Simulation summary

- CuTiZr2 (#123), (110) surface plane, 4.3 Å film: MS-PBEl mean density of states in a window of roughly ±0.2 eV centred on EF 1.026 states/eV per atom